First-principles data

body-centered cubic tantalum by PBE+rVV10L → density of states within about 0.2 eV of the Fermi level 1.338 states/eV per atom, mean Fermi velocity 5.943 10⁵ m/s, shear modulus (Hill average) 67.93 GPa, Young's modulus (Hill average) 183.1 GPa, elastic constant C11 272.4 GPa, elastic constant C12 164.7 GPa [experiment: shear modulus = 68.9 GPa (293 K, isotropic aggregate), Young's modulus = 185.7 GPa (isotropic), C11 = 261 GPa (bcc), C12 = 161 GPa (bcc)]
In₂AlN₃ in Cmc2₁, #36, 10 GPa by HSE06@PBE → computed band gap 1.72 eV